Within HSE06 + one-dimensional multiphonon theory, a defect pair of a nitrogen monovacancy and a phosphorus dopant on a silicon site in β-Si3N4 (on N bonded to 3 Si at 1.74 Å on average, magnetization 0 μB per cell at charge 0 and 1 μB per cell at charge -1) (remark: one charge is never the lowest (negative U); from an extrapolated curve; depends on where the coupling is taken; such values missed their lab check badly, and real capture can be far faster) is found to have a direct multiphonon capture cross-section at 300 K (electron capture at charge 0) of 1.8e-16 cm², a direct multiphonon capture cross-section at 150 K (electron capture at charge 0) of 2.1e-16 cm², a direct multiphonon capture cross-section at 450 K (electron capture at charge 0) of 1.8e-16 cm², a direct multiphonon capture coefficient at 300 K (electron capture at charge 0) of 2.5e-09 cm³/s and an activation energy of the capture cross-section near 300 K (electron capture at charge 0) of 0.00 eV.
A sodium dopant on an indium site in zinc-blende InP (charge -1, spin 1/2, about C3v symmetry, nucleus: In with 4 P at 2.55 to 2.56 Å, 4.52 Å from the atom with the most spin, mean of 3 alike) was studied in hybrid DFT (HSE06) (remark: the isotropic part lacks core polarization), where its isotropic ¹¹⁵In hyperfine coupling a equals -15.2 MHz and its axial ¹¹⁵In hyperfine coupling b (A∥ = a + 2b) equals -0.43 MHz.
Within PBEsol on r2SCAN geometries, V migration by the vacancy mechanism in WSi2 (I4/mmm) (on W's site, paired with a vacancy of W, rich limits set by the pure elements or spontaneous vacancies, ignoring other compounds) (remark: the same calculation in r2SCAN missed its lab check; may not be converged with the cell's size; an upper bound; diffusion in real samples may be far faster) is found to have an activation energy of diffusion with equilibrium vacancies (W-rich) of 9.99 eV and an activation energy of diffusion with equilibrium vacancies (Si-rich) of 8.65 eV.
An O atom (neighbours Ga at 2.11 Å (which has 5 O), In at 2.16 Å (5 O), In at 2.18 Å (5 O), In at 2.20 Å (6 O); 3.09 Å from the defect) at an O vacancy (charge +2; the missing O was bonded to 1 Ga and 2 Zn; nearest metals Zn at 2.1 Å, Ga at 2.1 Å, Zn at 2.9 Å, In at 2.9 Å and Ga at 3.1 Å) in amorphous phase of InGaZnO4 (3 K/ps quench) was studied in r2SCAN with a full core hole (remark: such values missed their lab check; a learned potential made the glass; includes a lasting rearrangement of the glass), where its shift of the onset of the O K-edge absorption (relative to the same atom without the defect) equals -0.65 eV and its shift of the centroid of the O K-edge absorption (relative to the same atom without the defect) equals 0.01 eV.
A defect pair of a germanium dopant on a gallium site and an iron dopant on a gallium site in beta-Ga2O3 (C2/m, No. 12) (charge 0, spin 2, on the Ga site with 4 O at a mean 1.84 Å and the Ga site with 6 O at a mean 2.00 Å, about C1 symmetry, nucleus: Ge with 4 O at 1.73 to 1.78 Å, part of the defect, 3.32 Å from the atom with the most spin) was studied in hybrid DFT (HSE06) (remark: the isotropic part lacks core polarization), where its isotropic ⁷³Ge hyperfine coupling a equals -0.34 MHz and its axial ⁷³Ge hyperfine coupling b (A∥ = a + 2b) equals 0.06 MHz.
An O atom (bonded to 4 Zn; 3.78 Å from the defect) at interstitial H (charge +1; as a hydroxyl; nearest metals Zn at 2.3 Å, Zn at 2.4 Å, In at 2.5 Å, In at 2.7 Å and Zn at 2.9 Å) in non-crystalline In-Zn oxide of metal composition In:Zn = 1:5 was studied in HSE06 on r2SCAN geometries (remark: such values missed their lab check; a learned potential made the glass), where its quadrupole coupling C_Q of ¹⁷O equals 2.00 MHz.
An O atom (of a hydroxyl; neighbours In at 2.21 Å (which has 6 O), In at 2.24 Å (6 O), In at 2.25 Å (6 O); H at 0.969 Å; 0.97 Å from the defect) at two interstitial H from a split H2 (charge 0; as one H on metal and a hydroxyl; the metals nearest to either H are In at 1.7 Å, In at 2.7 Å, In at 2.8 Å, In at 2.9 Å and In at 3.2 Å) in In2O3 in the amorphous state was studied in LAK ΔSCF on r2SCAN geometries (remark: a learned potential made the glass; includes a lasting rearrangement of the glass), where its core-level O 1s binding-energy shift (relative to its element's mean in the defect-free film) equals 2.03 eV.
nitrogen vacancy (V_N) in the vicinity of the Al2O3/Al0.25Ga0.75N(0001) interface (0.9 Å inside Al0.25Ga0.75N from its N-polar (000-1) interface with Al2O3 (interface 2), bonded to 1 Al and 3 Ga) was studied in hybrid DFT (HSE06) (remark: one site in one model), where its net spin moment (charge state +2) equals 1 μB, its shortest distance across the vacancy, Ga-Ga (charge state +2) equals 3.47 Å and its largest Hirshfeld spin of one atom, on Ga (charge state +2) equals 0.19 μB.
Within HSE06 ΔSCF on r2SCAN+rVV10 geometries, a C atom (in a molecule with no bond to the surface; bonded to 3 H and C; one of 3 alike) of intact adsorbed tBuNHNH2 on (101) surface of α-cristobalite SiO2 with a single-silanol density of 4.9 nm⁻² (coverage = 0.61/nm2) (remark: its lab check passed, but had no case like this) is found to have a core-level C 1s binding energy (from the vacuum level of the adsorbate-free surface, calibrated to one measured line) of 290.79 eV.
the second transition state in the aqueous cleavage of the Zr-O bond of Zr(OSiH3)2(OH)-OSiH3 (a cluster model of a silicate of Zr) by HF2⁻ (3 further explicit waters, etchant at 1 mol/L, a path on which the metal first binds the new group; at this point: Zr-F forms and Zr-O breaks) was studied in B3LYP-D4/C-PCM, where its Zr-O distance (bond to the leaving group) equals 2.039 Å, its magnitude of the imaginary frequency equals 117 cm-1, its Zr-F distance (forming bond) equals 2.650 Å and its angle between the forming bond and the bond to the leaving group equals 78 degrees.
Within r2SCAN+rVV10, a rhodium dopant on an aluminum site in cubic ordered In0.75Al0.25As (P-43m, No. 215) (alloy with an ordered atomic arrangement) (remark: this charge state isn't settled) is found to have a Bader charge of the Rh atom (defect charge 0) of -0.01 e and a Bader charge of the Rh atom (defect charge -1) of 0.01 e.
A defect pair of interstitial hydrogen and a nitrogen-on-boron antisite in h-BN (P6_3/mmc, No. 194) (at the measured lattice, charge -2, spin 1/2, about C1 symmetry, nucleus: H with 1 N at 1.05 Å, part of the defect, 2.74 Å from the atom with the most spin) was studied in PBEsol on HSE06 geometries, where its isotropic ¹H hyperfine coupling a equals 0.26 MHz, its axial ¹H hyperfine coupling b (A∥ = a + 2b) equals 7.31 MHz and its net spin on the atom (in its Voronoi cell) equals 0.021 electrons.
Within BEEF-vdW on rev-vdW-DF2 geometries, an ordered monolayer of the sulfonic acid C4H10O3S (R-SO3H → RSO3* + ½ H2, R = butyl) on bare Au(111) (3.43 molecules per nm², 1 per cell) (remark: this kind of calculation missed its lab check; such changes were mostly too negative; without the herringbone reconstruction) is found to have a change in work function on coating of 0.98 eV.
The reaction Ti-O + H2S → Ti-SH + H-O of one molecule with one Ti-O bond in TiO2 in the amorphous state (representative scissile bond of 1.94 Å, attacked Ti center 6-fold coordinated by O, departing O 3-fold by Ti, angled 113° and 134° from that bond) was studied in PBE0-D3(BJ) on r2SCAN+rVV10 geometries (remark: a learned potential made the glass), where its calculated gap of the cell at Γ (before the molecule comes) equals 4.97 eV.
Within transition-state theory on r2SCAN+rVV10, the reaction Se-Se + H2O → Se-OH + H-Se of one molecule with one Se-Se bond in As2Se3 in the amorphous state (at one 2.46 Å bond picked for a low transition state, with the attacked Se bonded to 1 As and 1 Se, and the leaving Se to 1 As and 1 Se at an angle of 80° to the bond) (remark: not checked against measurements; a learned potential made the glass; may be several orders of magnitude too high; no tunnelling or back reaction) is found to have a log10 of the rate constant in s⁻¹ (once the molecule is beside the bond, 25 °C) of -9.6 and a log10 of the rate per bond in s⁻¹ (in equilibrium with the gas at 1 bar, 25 °C) of -13.5.
Within BEEF-vdW on rev-vdW-DF2 geometries, an ordered monolayer of the thiol C8H18S (R-SH → RS* + H*, R = octyl, H* on a surface anion) on bare (1-102)-oriented α-Al2O3 substrate (remark: not checked against measurements; a small difference, which magnifies errors) is found to have a reaction energy per added molecule (on going from 2.74 to 4.11 per nm², negative if favourable) of -1.5 eV.
Within ωB97M-V//ωB97X-D3(BJ), the gas-phase reaction of CuI with CH3OH giving the oxidative-addition product CuH(CH3O)I (remark: this method missed its lab check on activation energies) is found to have an activation enthalpy at 298 K (from separated reactants, triplet path) of 290.2 kJ/mol.
the gas-phase oxygen transfer Cu(hfac) + N2O → CuO(hfac) + N2 (hfac: hexafluoroacetylacetonate) was studied in r2SCAN-D4//ωB97X-D3(BJ) (remark: the same calculation in ωB97M-V missed its lab check on transition metals' reaction enthalpies), where its reaction enthalpy at 298 K equals -58.5 kJ/mol.
Within RPBE on r2SCAN geometries, a vanadium dopant on a silicon site in orthorhombic ZrSi2 (Cmcm, No. 63) (most favorable crystallographically distinct site) (remark: not checked against measurements) is found to have a solution energy (against bulk V and bulk Si) of 1.11 eV.
Within HSE06 on r2SCAN geometries, an O atom (bonded to 3 Ga; 2.72 Å from the defect) at an O vacancy holding two H (charge +2; as one H on metal and a hydroxyl; the missing O was bonded to 3 Ga; nearest metals Ga at 2.0 Å, Ga at 2.1 Å, Ga at 2.3 Å, Ga at 2.8 Å and Ga at 3.1 Å) in non-crystalline In-Ga oxide of metal composition In:Ga = 1:2 (remark: such values missed their lab check; a learned potential made the glass) is found to have a quadrupole coupling C_Q of ¹⁷O of 5.78 MHz.
a slab model of the monoclinic Hf0.5Zr0.5O2 (001) surface (P21/c, free-standing, 6 cation layers) (Hf and Zr in alternate planes, 2×1 cell, bare, doped with 1 La for Hf and 1 interstitial H per 53 Å² cell, dopants in the second cation layer at the face with the lower vacuum level before doping) was studied in PBEsol on r2SCAN+rVV10 geometries (remark: not checked against measurements; includes a move of the H to the surface), where its solution energy (taking up hexagonal La2O3 and H2O and giving off monoclinic HfO2) equals 0.136 eV per La and its change on doping in the vacuum-level step (face with the higher vacuum level before doping minus face with the lower vacuum level before doping) equals 0.28 eV.
Within HSE06 ΔSCF on r2SCAN geometries, a Ga atom (with a share of the trapped electrons; neighbours O at 1.96, 2.00 and 2.15 Å; nearest metal In at 2.96 Å; 3.25 Å from the defect) at an O vacancy holding one H (charge -1; as H on metal; the missing O was bonded to 3 Ga; nearest metals Ga at 2.0 Å, Ga at 2.2 Å, Ga at 2.2 Å, Ga at 3.4 Å and In at 3.5 Å) in amorphous In-Ga oxide (In:Ga = 1:5) (remark: not checked against measurements; a learned potential made the glass; it may ionize in a larger cell; metals trap two of the electrons, and in HSE06 such forms are almost never as stable as charge +1; without the cell's charged background, about 0.2 eV higher per unit of positive charge) is found to have a core-level Ga 2p binding-energy shift (relative to its element's mean in the defect-free film) of -0.96 eV.
Within ωB97M-V//ωB97X-D3(BJ), MoClF5 + HCl → MoCl2F4 + HF (gas-phase protonolysis) (remark: this method missed its lab check on activation energies) is found to have an activation enthalpy at 298 K (from separated reactants, singlet path) of 87.9 kJ/mol.
Within B2GP-PLYP-D3(BJ)//ωB97X-D3(BJ), the gas-phase dissociative ionization e⁻ + MnCp(C2Me2)(CO) → MnCp(C2Me2)⁺ + CO + 2 e⁻ (C2Me2: 2-butyne) (remark: not checked against measurements; a ground state's spin is unsure; spin-contaminated) is found to have a thermochemical threshold energy at 0 K of 6.37 eV.